Simulation summary

Within r2SCAN+rVV10 with PBEsol's Born charges and ε∞, a coherent rutile TiO2/HfO2 multilayer with periodic (101) stacking (alternating 2 and 1 cation planes, relaxed to zero stress, space group P21/c, ideal rutile axes, single-domain response at constant strain and 0 K) (remark: this method missed its lab check; the rutile cell can't hold a distortion that may lower it; undoped rutile TiO2 comes out much too soft) is found to have a lowest principal static dielectric constant of 72.1, an intermediate principal static dielectric constant of 196 and a maximum principal static relative permittivity of 230.
Within r2SCAN-D4//ωB97X-D3(BJ), the gas-phase dissociation YCl3(OMe2) → YCl2(OMe2) + Cl (remark: not checked against measurements) is found to have a bond cleavage energy at 0 K of 5.59 eV.
the gas-phase dissociation GaH3(SMe2) → GaH2(SMe2) + H was studied in CCSD(T)//ωB97X-D3(BJ) (remark: not checked against measurements), where its bond cleavage energy at 0 K equals 3.51 eV.
Within r2SCAN, the Nb vacancy on Al/Nb-terminated D022 Al3Nb(112) (ideal cut) (remark: this method missed its lab check on pure metals' adatoms; a lower path may exist; uses lower magnetic states in which it wasn't relaxed) is found to have a migration barrier along [11-1] of 5.24 eV and a diffusion activation energy parallel to [11-1], including the defect formation energy, for the stoichiometric crystal at 300 °C of 5.63 eV.
Randomly distributed Mo vacancies in intermetallic Al5Mo (R-3c) (38% of Mo sites, equivalent to 6.2 per 100 total lattice sites) was studied in r2SCAN on PBEsol geometries, where its approximate Al share of the projected DOS at the Fermi level equals 44 % and its approximate Mo share of the projected DOS at the Fermi level equals 56 %.
Re on W's site in free-standing monolayer 2H-WSe2 was studied in rev-vdW-DF2, where its equilibrium charge state at midgap equals 1 e.
Within r2SCAN+rVV10//rev-vdW-DF2, NH adsorbed on W(110) (A = 1.14 nm²) (remark: the surface itself rearranges; a forced packing, past saturation) is found to have an average formation energy per adsorbate at a coverage of 14.9 nm⁻², relative to gas-phase NH3 and H2 of -1.08 eV and an average formation energy per adsorbate at a coverage of 15.8 nm⁻², relative to gas-phase NH3 and H2 of -0.87 eV.
A Zn atom (bonded to 4 O; 3.47 Å from the defect) at an O vacancy holding one H (charge +1; as H on metal; the missing O was bonded to 3 In and 1 Zn; nearest metals In at 1.9 Å, In at 2.2 Å, In at 2.3 Å, Ga at 3.5 Å and Zn at 3.5 Å) in amorphous oxide with a metal composition of In:Ga:Zn = 2:1:1 was studied in r2SCAN (remark: not checked against measurements; a learned potential made the glass; includes a lasting rearrangement of the glass; without the cell's charged background, about 0.2 eV higher per unit of positive charge; with the core hole its sign may differ), where its initial-state Zn 1s core-level binding energy shift relative to the Zn average in the defect-free film equals 0.19 eV and its Zn 1s binding energy shift without final-state effects, relative to the same atom in the absence of the defect equals 0.29 eV.
the junction of face-centered cubic rhodium (111) with NiAl(110) in the CsCl structure (listed bottom to top, 13:7 surface-cell match, strain ≤ 0.8%, close-packed rows parallel) was studied in r2SCAN (remark: an idealized interface), where its d_⊥ between lower Rh and upper NiAl equals 2.13 Å, its shortest Rh-Al distance between the lower Rh and the upper NiAl equals 2.45 Å and its shortest Rh-Ni distance between the lower Rh and the upper NiAl equals 2.53 Å.
The {100}-microfaceted close-packed step (A step) on the (111) surface of nickel disilicide (NiSi2) (cubic fluorite, unreconstructed, terrace termination: full Si-Ni-Si layer, step height: one layer, vicinal plane: (113), terrace width: 5.5 Å, edge: second lowest in PBEsol energy at midpoint μ, least coordinated edge atom: Si (CN 5), Si excess over bulk and terraces: 1 per period) was studied in PBEsol, where its E_step(unrelaxed) − E_step(relaxed) per step period equals 83 meV, its excess broken bonds over the flat terrace per repeat unit of the step edge (bond length ≤ 2.80 Å) equals 2.67, its repeat distance along the step equals 3.81 Å and its step height h equals 3.11 Å.
An O atom (bonded to 1 Ga and 2 Zn; 3.78 Å from the defect) at an O vacancy holding one H (charge +1; as H on metal; the missing O was bonded to 2 Ga and 1 Zn; nearest metals Ga at 2.0 Å, Ga at 2.0 Å, Zn at 2.9 Å, Ga at 3.2 Å and Ga at 3.3 Å) in amorphous oxide with a metal composition of In:Ga:Zn = 1:3:2 was studied in r2SCAN (remark: not checked against measurements; a learned potential made the glass; without the cell's charged background, about 0.2 eV higher per unit of positive charge; with the core hole its sign may differ), where its initial-state O 1s core-level binding energy shift relative to the O average in the defect-free film equals -0.37 eV and its O 1s binding energy shift without final-state effects, relative to the same atom in the absence of the defect equals -0.14 eV.
Within HSE06, Sn on Hf's site in monoclinic HfO2 (P21/c) (charge +1, spin 1/2, about C1 symmetry, nucleus: Sn with 7 O at 2.03 to 2.33 Å, part of the defect, 2.16 Å from the atom with the most spin) is found to have an atomic spin population (Voronoi partitioning) of -0.006 electrons, a spin-up minus spin-down s occupation in the atom's PAW sphere of -0.003 electrons, a N_p↑ − N_p↓ in the atom's PAW sphere of -0.006 electrons, a d-orbital spin population in the atom's PAW sphere of -0.002 electrons and a N_f↑ − N_f↓ in the atom's PAW sphere of 0.001 electrons.
The point defect Cl(O) in B-tantala (4e position, CN = 2 (Ta), average neighbour distance 1.91 Å) was studied in r2SCAN, where its Bader charge of the Cl atom in charge state +1 equals -0.61 e.
Within LAK on r2SCAN geometries, an O atom (bonded to 3 In at 2.01 to 2.14 Å) in amorphous oxide with a metal composition of In:Ga:Zn = 10:1:1 (defect-free, melt-quenched sample 4) (remark: such values missed their lab check; a learned potential made the glass) is found to have an oxygen-17 quadrupolar coupling C_Q of 3.40 MHz.
Decohesion at a (111) layer of silver atoms substituting for copper in copper (Cu) (Fm-3m) (Ag areal density 4.52 nm⁻², i.e. 1 per 4 in-plane primitive cells, uncharged cell, interlayer spacing 2.06 Å at the cut) was studied in r2SCAN (remark: not checked against measurements), where its change in work of separation per Ag solute atom vs. the undoped crystal, without surface relaxation equals -0.43 eV, its maximum traction under rigid separation equals 19.8 GPa and its relative change in maximum cleavage stress compared with the pristine crystal equals -11.1 %.
The point defect Ta(Si) in β-silicon nitride (q = +1, defect density 1×10²⁰ cm⁻³, without phonon-carrier scattering, orientational average) was studied in r2SCAN + T-matrix and Boltzmann transport (remark: this method missed its lab check on dopants that give free carriers; the defect's scattering is probably a little low; this method makes the pure crystal's conductivity far too high), where its lattice thermal conductivity at 300 K with defect scattering from force-constant changes only equals 117 W/(m K).